Calculated properties

rhombohedral Ni3S2 (geometry optimized at the r²SCAN level) was studied in r²SCAN + Boltzmann transport with a constant mean free path (remark: this method missed its lab check; the bands' parts of the mean Hall coefficient nearly cancel, so unequal scattering could change even its sign), where its apparent carrier conc. n_Hall at 295 K (from magnitude of avg. RH) equals 6.46 ×10²² cm⁻³ and its ratio of Hall mobility to mean free path (in nm) at 295 K equals 0.531 cm²/Vs.